DFT results

Cl-loss channel forming CCl2CCl⁻ in DEA to gaseous C2Cl4, parent molecule: tetrachloroethylene; PBE0-D3(BJ)//ωB97X-D3(BJ) (remark: not checked against measurements); thermochemical threshold at 0 K 1.36 eV